First-principles data

α-cristobalite SiO2(101) slab bearing 4.9 single silanols (≡Si-OH) per square nanometer of surface, band of the symmetric Ru-C stretch of C bonded to O and Ru (one mode per cell) at the reacting site before the step O-Ru(C5H5)(CO)2* + H2O → O-Ru(OH)(CO)2* + CpH (earlier: RuCpEt(CO)2 binds at O-H and loses Et as C2H6), cell covering 1.6 square nanometres by r²SCAN+rVV10 (remark: less sure, as it couples to atoms that were held) => share of the named motion in the band 79 %